Calculations on ScCo2Si2 [I4/mmm] with r2SCAN yield an energy of formation of -0.72 eV per atom. Calculations on YZrSb (001) [I4/mmm] with r2SCAN yield a work function of 2.41 eV. Calculations on TaMoS3 (0001) [P6322] (slab: large) with the study of adsorption in BEEF-vdW (on RPBE's structures) yield a spread of the adsorption energy of H over BEEF-vdW's ensemble of 0.13 eV, a spread of the adsorption energy of N over BEEF-vdW's ensemble of 0.17 eV and a spread of the adsorption energy of H less that of N over BEEF-vdW's ensemble of 0.08 eV. With r2SCAN, we obtain for Y4RhSe3 [Cmcm] a density of 5.81 g/cm³, an energy above competing phases of 152 meV/atom, a cohesive energy of 5.31 eV/atom and a states at Fermi level of 0.44 per eV per atom. With r²SCAN+rVV10, we obtain for ordered MgTe0.25Se0.75 [P-43m] a density of 3.45 g/cm³, an energy above competing phases of 35 meV/atom and a cohesive energy of 3.56 eV/atom. With r2SCAN, we obtain for Fe2NiGa inverse Heusler alloy a bulk modulus of 178 GPa. With r2SCAN, we obtain for the (113) surface of Pt5Sn2 [P4/mmm] a work function of 5.05 eV. Calculations on Ag2Ta4O11 [R-3c] with r²SCAN+rVV10 yield a volume of 12.0 Å³ per atom. With r2SCAN, we obtain for the (001) surface of GaTaO4 [C2/m] (against: SiC) a semilocal ionisation energy of 7.51 eV and a semilocal electron affinity of 2.78 eV. With r2SCAN, we obtain for Hf3Cd4B4 [P-3m1] a volume of 15.1 Å³ per atom. Calculations on AuHf30SbC15TeBr28 (001) [Cm] with the study of adsorption in HSE06 (starting from r²SCAN's structures) yield an adsorption energy of H by HSE06 of -0.56 eV. With HSE06, we obtain for Sr4PdSe3 [Pm-3m] a computed least direct gap of 2.33 eV.